Computed values

With r2SCAN, we obtain for ThNi2Zn (space group R-3m) a per-atom electron population of the occupied Zn(3d) states of 9.9 and a normalized first moment of the occupied Zn 3d projected density of states about E_F of -7.44 eV.
Calculations on CsInThCl6 (space group P-31c) with HSE06 yield a computed E_g^dir of 4.94 eV, a computed band-gap energy (incl. SOC) of 4.89 eV and a computed smallest direct gap including spin–orbit coupling (SOC) of 4.89 eV.
With r2SCAN, we obtain for Cu2HgGeSe2S2 (space group Fmm2) a per-atom electron population of the occupied Cu(3d) states of 9.8, a normalized first moment of the occupied Cu 3d projected density of states about the VBM of -1.90 eV, a per-atom electron population of the occupied Hg(5d) states of 10, a normalized first moment of the occupied Hg 5d projected density of states about the VBM of -7.29 eV, a per-atom electron population of the occupied Ge(4s) states of 1.3 and a normalized first moment of the occupied Ge 4s projected density of states about the VBM of -10.44 eV.
Calculations on KSbF6 (space group Ia-3) with r2SCAN yield a per-atom electron population of the occupied F(2p) states of 5.6 and a normalized first moment of the occupied F 2p projected density of states about the VBM of -1.16 eV.